First-principles data

Q: What does HSE06 on r²SCAN+rVV10 geometries give for a slab model of the orthorhombic Pca21 ZrO₂ (100) surface (free-standing, 3 cation layers) (polar along c, both faces bare) (remark: not checked against measurements; it may have no barrier to the lower form; only metastable; the k-mesh can miss a band edge)?
A: The electron affinity (EA) from the bulk conduction band minimum, higher-vacuum-level face is 3.14 eV and the bulk-referenced electron affinity (lower-vacuum-level side) is 2.87 eV.

Task: estimate the PBEsol ΔSCF on r²SCAN+rVV10 geometries result for a surface O atom (bonded to 2 Ti, and to Ta of the adsorbate; 0.1 Å above the adsorbate-free surface's top heavy atom) beside intact adsorbed TaCl5 on pristine (101) facet of anatase TiO₂ (θ = 0.86 nm⁻²) (remark: its lab check passed, but had no case like this).
Answer: O 1s BE (vs. E_vac of the adsorbate-free surface, one-point calibration to experiment) 536.21 eV and O 1s binding energy shift relative to the substrate peak 0.54 eV

Q: What does DD-PBE0 give for N-doped amorphous Ga-Zn-O (one N_O, Ga:Zn = 1:5) (on a fourfold-coordinated O site with Zn neighbors at 1.85, 1.94, 2.02 and 2.44 Å in the defect-free host) (remark: a learned potential made the glass; not checked against measurements, and a related check on crystals missed; a single hole may be bound too weakly; one site in one model; includes a lasting rearrangement of the glass)?
A: The (0/1+) level's depth below the conduction band minimum is 1.15 eV.

Q: What does rev-vdW-DF2 give for an ordered monolayer of the alcohol C18H38O (R-OH → RO* + H*, R = octadecyl, H* on a surface anion) on bare β-Ga₂O₃(010) (coverage 2.91 molecules nm⁻², 2 per surface cell) (remark: this kind of calculation missed its lab check)?
A: The molecular layer thickness, taken as the vertical distance from the uncoated surface's top atom to the layer's top atom, H not counted is 13.7 Å.

Task: estimate the HSE06 ΔSCF on r²SCAN+rVV10 geometries result for an F atom (bonded to Ga of the surface; F-surface Ga 1.78 Å) of reacted SF6 (split into F3S (on N), F (on N) and 2 × F (on Ga)) on bare GaN(10-10) (coverage 1.01 per nm²) (remark: not checked against measurements; other products may be lower).
Answer: F 1s core-electron binding energy shift (ΔCEBE) relative to F bound to S in an isolated SF₆ molecule -6.39 eV

Q: What does HSE06 on r²SCAN geometries give for an O atom (bonded to 1 In and 3 Zn; 2.81 Å from the defect) at interstitial H (charge -1; as H on metal; nearest metals Zn at 1.7 Å, Zn at 1.7 Å, Zn at 1.7 Å, Zn at 3.3 Å and Zn at 3.4 Å) in amorphous ternary oxide containing indium and zinc in a mole ratio of 1 to 5 (remark: such values missed their lab check; a learned potential made the glass; usually not the lowest form at this charge)?
A: The electric quadrupole coupling constant C_Q of the O-17 nucleus is 2.18 MHz.

Task: estimate the r2SCAN result for F on C's site at the Si core of the 90° Shockley partial in SiC (F4̄3m) (Burgers vector 1/6⟨112⟩, line along ⟨110⟩, glide plane (111), core structure: glide set, with the double-period reconstruction, one defect per 12.3 Å of line) (remark: not checked against measurements; an electronic state is unsure).
Answer: charge transition level ε(+1/0) at the dislocation core, relative to the bulk VBM 1.64 eV, charge transition level ε(+3/+2) in the bulk, relative to the VBM 0.66 eV and charge transition level ε(+2/+1) in the bulk, relative to the VBM 0.87 eV

Task: estimate the r²SCAN+rVV10 result for the reaction N(surface) + 3 HF(g) → 3 F(surface) + NH3(g) on NbN(100), starting from the clean surface, with 7.7 N per nm² each exchanged for 3 F (0.78 nm² surface cell) (remark: not checked against measurements; a rebuilt layer, which a real surface needn't reach; r2SCAN+rVV10's magnetism here may be an artefact; the slab may be too thin).
Answer: cumulative average reaction energy up to this coverage, starting from zero -3.27 eV and coverage-averaged reaction energy, 5.2 nm⁻² → this coverage -3.33 eV

Task: estimate the LDA result for antipolar orthorhombic (Pbca) ZrO2 with Si on 3.12% of the cation sites and Ce on 3.12% of the cation sites (stress-free, one quasi-random Zr30SiCeO64 cell) (remark: not checked against measurements).
Answer: shortest pseudocubic lattice parameter 4.990 Å, intermediate pseudo-cubic cell parameter 5.041 Å and largest pseudocubic lattice parameter 5.202 Å

Task: estimate the r²SCAN+rVV10 result for one Zr atom on free-standing pristine monolayer InSe (where it lands, in a periodic sheet of 64 atoms) (remark: the spin state depends on the k-mesh).
Answer: E_HOMO − E_vac (atom side) -4.01 eV and ε_LUMO relative to E_vac on the atom's side -3.89 eV

Q: What does r2SCAN give for C_O-H complex near the a-HfO₂/a-InGa₃Zn₂O₈ interface (0.1 Å into the a-HfO₂ from interface 1) (remark: one site in one model; one charge is only metastable; the glass itself may hold the carrier; includes a wider rearrangement of the stack; its depth differs with its charge; the same calculation in HSE06 missed its lab check)?
A: The Et − Ev (+5/+1), a-InGa₃Zn₂O₈ is 2.33 eV and the Et − Ev (+2/+1), a-InGa₃Zn₂O₈ is 1.93 eV.

Task: estimate the optB88-vdW//rev-vdW-DF2 result for the reaction H2* + F* → HF* + H* on Si-terminated Mo5Si3(110) (remark: the same calculation in rev-vdW-DF2 missed its lab check; DFT didn't follow the whole path).
Answer: transition-state energy relative to the separately adsorbed reactants 0.89 eV